Calculated properties

Nb2TcRhAs2 (space group P21/m), (210) surface
functional: PET-MAD, on structures that it relaxed and DFT didn't
remark: on (210), nearest to Tc
dissociation barrier of adsorbed N2 (MLIP, on MLIP-relaxed structures): 0.85 eV
MLIP transition-state energy for N2 dissociation on MLIP-relaxed structures: -0.40 eV

orthorhombic yttrium ruthenium silicide (YRuSi) (space group Pnma, #62), (101) surface
functional: PET-MAD, on structures that it relaxed and DFT didn't
remark: on (101), nearest to Ru and Si
dissociation barrier of adsorbed N2 (MLIP, on MLIP-relaxed structures): 1.27 eV
MLIP transition-state energy for N2 dissociation on MLIP-relaxed structures: -0.02 eV
machine-learned force field (MLFF) energy of side-by-side N2 dissociation products at MLFF-optimized geometries: -0.73 eV

orthorhombic scandium rhodium silicide (ScRhSi) (space group Pnma, #62), (101) surface
functional: PET-MAD, on structures that it relaxed and DFT didn't
remark: on (101), nearest to Si
dissociation barrier of adsorbed N2 (MLIP, on MLIP-relaxed structures): 0.74 eV
MLIP transition-state energy for N2 dissociation on MLIP-relaxed structures: -0.06 eV
machine-learned force field (MLFF) energy of side-by-side N2 dissociation products at MLFF-optimized geometries: -2.07 eV